Calculated properties

- Mg2GdAu in I4/mmm: r²SCAN density of states N(E) averaged over approximately EF ± 0.4 eV 0.326 states/eV per atom, modulus of rigidity (Hill average) 28.04 GPa, polycrystalline Young's modulus (Hill) 73.56 GPa, maximum phonon frequency at Γ (simulation cell) 265.6 1/cm, largest atomic spin magnetic moment 7.369 μB, VRH Poisson's ratio 0.312
- Fe7Nb6 in #166, under 4 GPa pressure: HISS density of states N(E) averaged over approximately EF ± 0.4 eV 0.541 states/eV per atom, near-EF spin polarization 32.18 %, largest atomic spin magnetic moment 2.962 μB
- Gd3ZnO in #166, cell parameters taken from MgGd3O: LDA+U+SOC density of states N(E) averaged over approximately EF ± 0.4 eV 0.675 states/eV per atom, largest atomic spin magnetic moment 6.946 μB, largest orbital moment magnitude on any atom 0.002 μB
- Ti2TaNbNi2Al10 in I4/mmm: GGA-PBEsol density of states N(E) averaged over approximately EF ± 0.4 eV 0.776 states/eV per atom, near-EF spin polarization 2.26 %, largest atomic spin magnetic moment 0.353 μB
- MnF3 (manganese trifluoride) in #221, magnetic moments reversed on every other (111) plane: OFR2 density of states N(E) averaged over approximately EF ± 0.4 eV 0.552 states/eV per atom, largest atomic spin magnetic moment 3.437 μB [measured: MnF3 (monoclinic, C2/c): ordered moment = 4 μB (for Mn, 4.2 K)]
- ZrMo2SnSe8 in P2/m, at 4 GPa: GFN1-xTB (tight binding) density of states N(E) averaged over approximately EF ± 0.4 eV 0.513 states/eV per atom
- Ti4PbN2 in Cmcm: GGA-PBEsol density of states N(E) averaged over approximately EF ± 0.4 eV 0.536 states/eV per atom
- PtHf3Te8 in #164: r²SCAN density of states N(E) averaged over approximately EF ± 0.4 eV 0.230 states/eV per atom
- Pt3V2S4Se6 in #156, +1.5% (0001) biaxial strain, out-of-plane dimension fixed: r2SCAN+D3(BJ) density of states N(E) averaged over approximately EF ± 0.4 eV 0.423 states/eV per atom, near-EF spin polarization 69.64 %, largest atomic spin magnetic moment 1.538 μB, ΔE vs. the undeformed cell 4.781 meV/atom, ⟨σ∥⟩ (tension positive) 2.535 GPa
- Al5NiAgBa in #12, +1.5% strain along [010], no Poisson relaxation: LDA density of states N(E) averaged over approximately EF ± 0.4 eV 0.329 states/eV per atom
- Ti2WTa3C6 in #164, uniaxially strained by +1% along [11-20]: r²SCAN density of states N(E) averaged over approximately EF ± 0.4 eV 0.319 states/eV per atom, ΔE vs. the undeformed cell 1.680 meV/atom, uniaxial stress (tension positive) 4.918 GPa
- Pb3Sn3C4Ge2 in #25, uniaxially strained by -2% along [100]: GGA-PBEsol density of states N(E) averaged over approximately EF ± 0.4 eV 0.200 states/eV per atom, ΔE vs. the undeformed cell 3.235 meV/atom, uniaxial stress (tension positive) -2.212 GPa
- RhSb3Se3S5 in #8: HSE06 density of states N(E) averaged over approximately EF ± 0.4 eV 0.313 states/eV per atom
- Pd4W3V5 in #107, I4mm chemical order, 33% hetero-pairs: optB88-vdW density of states N(E) averaged over approximately EF ± 0.4 eV 0.861 states/eV per atom
- Zr2IrCo in R-3m: HSE06 density of states N(E) averaged over approximately EF ± 0.4 eV 0.347 states/eV per atom, largest atomic spin magnetic moment 1.889 μB
- ordered Ta0.5Nb0.5BiP in #6: optB86b-vdW density of states N(E) averaged over approximately EF ± 0.4 eV 0.496 states/eV per atom
- Sc8AsP5S2 in #71: r²SCAN density of states N(E) averaged over approximately EF ± 0.4 eV 0.241 states/eV per atom
- Co5GaC2 in Immm: HSE06 density of states N(E) averaged over approximately EF ± 0.4 eV 0.242 states/eV per atom, near-EF spin polarization -2.13 %, largest atomic spin magnetic moment 1.994 μB
- Zr2S2SeTe in P21/m: optB88-vdW density of states N(E) averaged over approximately EF ± 0.4 eV 0.199 states/eV per atom
- FeHgC4N4S4 in #82: MS-B86bl density of states N(E) averaged over approximately EF ± 0.4 eV 0.197 states/eV per atom, near-EF spin polarization -100 %, largest atomic spin magnetic moment 3.508 μB
- Ni2GeS4 in Fd-3m, +3% biaxial strain in the (001) plane, other dimensions held: optB88-vdW density of states N(E) averaged over approximately EF ± 0.4 eV 0.738 states/eV per atom
- Ir3Mn in #139, two-up, one-down spin sequence: WC density of states N(E) averaged over approximately EF ± 0.4 eV 0.926 states/eV per atom, near-EF spin polarization 4.51 %, largest atomic spin magnetic moment 2.458 μB, energy relative to the solution from a ferromagnetic initial guess -31.81 meV per Mn atom
- ZrW3S6Te2 in #44: r²SCAN density of states N(E) averaged over approximately EF ± 0.4 eV 0.372 states/eV per atom
- ordered Mg6AgAl0.5Ga0.5 in #65, -0.5% (001) biaxial strain: mBEEF density of states N(E) averaged over approximately EF ± 0.4 eV 0.366 states/eV per atom